DFT results

rigid-ion Morse (force field) run on SrO (space group P63/mmc) finished: B0 = 57 GPa; vs experiment: SrO (NaCl type, Fm-3m): bulk modulus = 91 GPa (mean cation polyhedral modulus, equals crystal's by symmetry)
r²SCAN+rVV10 run on monoclinic C18H19Br2FeN6O3S2 (space group Cc, no. 9) (remark: doubtful: the run may have ended in a false, metastable or unconverged electronic or spin state) finished: B0 = 13 GPa
r²SCAN+D3(BJ) run on monoclinic NbZrSe2Te2 (space group C2/m, no. 12) finished: B0 = 33 GPa
EAM (force field) run on trigonal CoAgAl (space group P3m1, no. 156) finished: B0 = 112 GPa
PET-OMat-S (machine-learned potential) run on orthorhombic Y5P4S (space group Immm, no. 71) finished: B0 = 84 GPa
MEAM (force field) run on tetragonal Mn3Ni (space group I4/mmm, no. 139) finished: B0 = 146 GPa
GFN1-xTB (tight binding) run on orthorhombic Ga6P4SbAs (space group C222, no. 21) finished: B0 = 65 GPa
HSE06 hybrid DFT run on Ta2CoCu (space group I4/mmm) finished: B0 = 203 GPa
HSE12 run on tetragonal HfTiNbPb (space group P4mm, no. 99) finished: B0 = 129 GPa
WC run on trigonal lithium hexafluorozirconate finished: B0 = 60 GPa
EAM (force field) run on monoclinic Ta6W (space group C2/m, no. 12) finished: B0 = 205 GPa
DFT (PBEsol) run on cubic ReRuFeAl (space group F-43m, no. 216), keeping the MnRuFeAl lattice finished: B0 = 379 GPa